According to AM05, ordered NbW₀.₅Mo₄.₅ (Immm, orthorhombic) (remark: doubtful: it includes the strain energy of another functional's geometry) has an E_mix (ref. NbMo₃ and WMo₃, both Immm) of -3.724 meV/atom.